r²SCAN gives an O atom (bonded to 2 Ga and 1 Zn; 3.08 Å from the defect) (the lower in shift of 2 such) at an O vacancy (charge +2; the missing O was bonded to 1 Ga and 3 Zn; nearest metals Ga at 2.0 Å, Zn at 2.1 Å, Zn at 2.7 Å, Zn at 2.8 Å and Ga at 3.4 Å) in amorphous In-Ga-Zn-O (In:Ga:Zn = 1:3:6) (remark: not checked against measurements; a learned potential made the glass; without the cell's charged background, about 0.2 eV higher per unit of positive charge; with the core hole its sign may differ) an initial-state O 1s binding-energy shift (relative to its element's mean in the defect-free film) of 0.15 eV and an initial-state O 1s binding-energy shift (relative to the same atom without the defect) of -0.09 eV.